{"compound": "indium gallium zinc oxide", "space_group": "R3m", "system": "In vacancy, modeled as ordered, q = -3 defects at 1E20/cm³, 300 K, single-mode relaxation-time approximation, no phonon scattering by electrons or holes", "method": "PBEsol (partly with r2SCAN force constants) + T-matrix and Boltzmann transport", "remark": "the same calculation in r2SCAN missed its lab check on dopants that give free carriers; the defect's scattering is probably a little low; the real, disordered material conducts heat much less well; a lower structure may have been missed; this charge state may not be the stable one", "phonon frequency at 50% thermal conductivity accumulation [THz]": 1.3, "phonon MFP Λ at κ_cum/κL = 50% [nm]": 200}